We ran HSEsol on V3Ti [Cmcm] and found that its calculated bandgap energy is 0.0 eV.

When Cr_Fe in rhombohedral BFO (1 out of 6) is calculated with r2SCAN meta-GGA, the total magnetization of the cell is 2 Bohr magnetons and the largest single-site spin moment (m_max) is 3.921 Bohr magnetons.

When the (010) surface of Ru3CuAl6 [Amm2] (8.7 Å film) is calculated with TM (remark: doubtful: it includes the strain energy of another functional's geometry), the surface energy per unit area is 2.0 J/m2.

We ran HSEsol on a sheet of Sb2SSe2 [R-3m] (2 layers) and found that its IP is 5.6 eV.

When Zn4La [Cmcm] is calculated with GGA-PBEsol, the near-Fermi-level density of states (DOS, window half-width ≈ 0.2 eV) is 0.605 states/eV per atom.

When D03 GaFe3 is calculated with PBEsol+DMFT, the largest lasting magnetic moment of any d shell in the paramagnetic regime is 2.351 Bohr magnetons and the highest instantaneous on-site magnetic moment of the d electrons is 2.629 Bohr magnetons.

We ran DFT-LDA on S_Te in CrSc6Te2 [P-62m] (1 out of 6) and found that its near-Fermi-level density of states (DOS, window half-width ≈ 0.4 eV) is 0.840 states/eV per atom.

When PtCu3 [Pm-3m] is calculated with HSE06 hybrid DFT, the near-Fermi-level density of states (DOS, window half-width ≈ 0.4 eV) is 0.278 states/eV per atom.

We ran OFR2 on La substituting for Sr in SrTi4O8 [R-3m] (1 in 4) and found that its near-Fermi-level density of states (DOS, window half-width ≈ 0.4 eV) is 0.561 states/eV per atom.

We ran GGA-PBEsol on a film, in (001) orientation, of Bi2Ni3Te2 (~12 Å thick, indexed on the ordered crystal's axes, outermost Bi replaced by As) and found that its mean nearest-neighbor separation is 2.512 Å, its separation of the outermost nuclei along the surface normal is 8.558 Å and its separation between a replacement atom and the closest atom in the rest of the thin film is 2.468 Å.

We ran OFR2 on Al2Ru4Sc5Lu [I4/mmm] (remark: doubtful: it includes the strain energy of another functional's geometry) and found that its formation energy per atom is -0.6 eV/atom.

We ran r2SCAN meta-GGA on SnPb3Se4 [C2/m] and found that its calculated direct band gap is 0.345 eV.

When the (110) surface of Fe4Pt [I4/m] (13.8 Å film) is calculated with GGA-PBEsol, the calculated bandgap energy is 0.0 eV.

When neutral V_Nb (site 3 of 3) in Nb10Si6C [P-31m] (supercell of 34 atoms) is calculated with GGA-PBEsol, the near-Fermi-level density of states (DOS, window half-width ≈ 0.4 eV) is 0.472 states/eV per atom.

We ran MS0 on neutral V_Ti in Zn2Ti3N [P4132] (supercell of 24 atoms) and found that its near-Fermi-level density of states (DOS, window half-width ≈ 0.4 eV) is 0.792 states/eV per atom.

When a (110) slab of SnAuYCa [F-43m] (5.2 Å slab) is calculated with HSE06 hybrid DFT (remark: doubtful: it includes the strain energy of another functional's geometry), the surface energy per unit area is 0.6 J/m2.